When Cd1 Pb1 Se1 Sn2 Te3 [Pmmm, No. 47] is calculated with PW91 (remark: doubtful: it includes the strain energy of another functional's geometry), the Pb3CdSeTe3–Sn3CdSeTe3 mixing energy (Pmmm endmembers as reference) is -2.374 meV atom⁻¹.